First-principles data

When the (011) surface plane of orthorhombic Mg4AcCa2Ge4 (Immm, orthorhombic) is calculated with r2SCAN, the work function is 2.46 eV. When NiSbAs (Pbca) is calculated with r2SCAN, the formation energy is -0.23 eV/atom. We ran r2SCAN on hexagonal Ga5OsTi3 (P-62m, hexagonal) and found that its volume is 15.8 Å³/atom. We ran r²SCAN, against HSE06's band edges on a P-for-S substitution in orthorhombic TaTlS3 (Pnma, orthorhombic) and found that its defect's donor level, below the conduction-band bottom is 0.30 eV, its dopant's acceptor level above the valence-band top is 0.80 eV and its defect's deepest level, from the nearer band edge is 0.37 eV. When 1-µm-thick Ga3InAs4 doped at 3×10¹⁶ cm⁻³ is calculated with PBEsol, the energy above the binaries is 17.3 meV per atom. When TMSDMA at 200 °C is calculated with B3LYP-D3(BJ) energies with OrbMol vibrations in transition-state theory and a hole-coating simulation, the log10 of the slower surface's coated share is -8.81. We ran r²SCAN on BP grown in a hydrogen ambient (10^−1 bar, 1100 °C, anion share 0.5) with Si at a doping level of 10^19.6 cm⁻³ and given a post-growth anneal at 700 °C (remark: in holes, at the solubility limit) and found that its log10 of the doping limit per cm³ is 18.44. Experimentally, ScNa3F6 (β, P21/c) has a density of 2.87 g/cm³ (X-ray density, X-ray diffraction). We ran r2SCAN on cubic ScNa3F6 (Fm-3m, cubic) and found that its density is 2.66 g/cm³, its energy above competing phases is 118 meV/atom and its cohesive energy is 4.65 eV/atom. We ran PBEsol on dilute In in Ag (505 °C, −1.5 GPa) (remark: positive pressure is hydrostatic tension) and found that its solute-vacancy binding energy is 0.0961 eV, its exchange barrier is 0.505 eV and its attempt frequency is 1.95 THz. When the (011) surface plane of orthorhombic Pd2LaSi (Pnma, orthorhombic) is calculated with r2SCAN, the surface energy is 1.02 J/m2. We ran learned potential, on a structure that it relaxed and DFT didn't on the (001) surface plane of orthorhombic PbNiNd2Sb (Pmm2, orthorhombic) and found that its adsorption energy of H by a learned potential, which relaxed the structure is -0.25 eV, its adsorption energy of CH3 by a learned potential, which relaxed the structure is 0.72 eV and its adsorption energy of H less that of CH3 by a learned potential, which relaxed the structure is -0.96 eV. When the (0001) surface of ZrSn2S6 (P-31m) is calculated with r²SCAN+rVV10, the ionization potential is 7.02 eV. We ran PBEsol on orthorhombic Pd4Ba5As4 (Immm, orthorhombic) and found that its magnetic moment is 0.00 μB/atom. When monoclinic Zn5MgN4 (C2, monoclinic) is calculated with r2SCAN, the volume is 11.3 Å³/atom. When the (001) surface plane of tetragonal Th2PdN2 (I4/mmm, tetragonal) is calculated with r2SCAN, the surface energy is 0.92 J/m2. When tetragonal CdPt5As (P4/mmm, tetragonal) is calculated with r2SCAN, the volume is 16.4 Å³/atom.